Within DFT-r2SCAN, the (110) surface of Y2CoAg (P4/mmm) (9.5 Å film) is found to have a net magnetic moment μ of 0.10 Bohr magnetons per atom.
Within DFT-PBEsol, CoEuRuSi<sub>2</sub> (No. 119) is found to have a ν<sub>H</sub> of 0.235, a polycrystalline longitudinal sound velocity of 5.577 km s⁻¹, a speed of sound (shear waves, polycrystal) of 3.284 km s⁻¹ and a Debye temperature Θ<sub>D</sub> from the average sound velocity of 431.1 K.
Within DFT-PBEsol, the (001) surface of La2I5 (P21/m) (14.7 Å film) is found to have a N(E) within ~0.2 eV of E<sub>F</sub> of 0.546 states/eV per atom.
Se substituting for O (site 2 of 2) in Pb3O4 (P42/mbc) (1 in 16) was studied in DFT (LDA) (remark: doubtful: it includes the strain energy of another functional's geometry), where its substitutional energy equals 2.53 eV.
Within DFT-r2SCAN, BaGa<sub>2</sub>LaPd<sub>2</sub> (No. 164) is found to have a N(E) within ~0.4 eV of E<sub>F</sub> of 0.792 states/eV per atom.
Within DFT-PBEsol, the (1 1 0) face of Fe<sub>2</sub>MgSc<sub>3</sub> (No. 123) (11.0 Å film) is found to have a N(E) within ~0.2 eV of E<sub>F</sub> of 1.117 states/eV per atom, a spin polarization near the Fermi level of -29.67 % and a largest on-site spin moment of 1.867 Bohr magnetons.
Within DFT-r2SCAN, Cu<sub>5</sub>Pd<sub>3</sub> (No. 65) is found to have a formation energy per atom of -0.11 eV/atom.
Within r2SCAN+D3(BJ), Pt3TaTeSe7 (Pm) is found to have a V/N of 22.7 Å³/atom.
Within EV93, Mo<sub>2</sub>N<sub>4</sub>TiV (No. 156) is found to have a N(E) within ~0.2 eV of E<sub>F</sub> of 0.529 states/eV per atom.
BiLaTe (No. 62) was studied in TASK, where its theoretical widest band gap in the vicinity of the Fermi level equals 0.832 eV and its theoretical ε(lowest unoccupied) − ε(highest occupied) equals 0.832 eV.
An ultrathin sheet of CrCu<sub>2</sub>S<sub>4</sub> (No. 121) (2 layers) was studied in DFT-HSE06, where its ionization energy equals 5.99 eV.
Mg<sub>4</sub>SSe<sub>2</sub>SnTe<sub>2</sub> (No. 6) was studied in DFT-PBEsol, where its formation energy per atom equals -0.93 eV/atom.
Within DFT-PBEsol, Co<sub>5</sub>Fe<sub>2</sub>Ni<sub>4</sub>Pd (No. 12) is found to have a V/N of 10.9 Å³/atom.
An As<sub>Te</sub> center in AlGaSe<sub>3</sub>TeZn (No. 1) (1 in 5) was studied in DFT (LDA), where its total spin moment per cell equals 1 Bohr magnetons and its largest on-site spin moment equals 0.715 Bohr magnetons.
A neutral Zn<sub>i</sub> center in I<sub>3</sub>SbZn<sub>3</sub> (No. 6) (28-atom cell, from the pure elements) was studied in PET-OMat-S (machine-learned potential), where its defect formation enthalpy ΔH<sub>f</sub> equals 1.33 eV.
The (0 0 1) face of F<sub>5</sub>KZr (No. 71) (4.6 Å film) was studied in DFT (LDA), where its theoretical lowest direct bandgap equals 5.624 eV.